Calculated properties

r2SCAN predicts that bcc Mo Σ5 (310)[001] symmetrical tilt grain boundary with As impurity (solute on the roomiest Mo site, 0.78 nm² of boundary per solute atom) (remark: this method missed its lab check) has an E$_{seg}$ vs. substitutional solute in bulk Mo (E$_{seg}$ < 0: segregation favored) of -0.82 eV.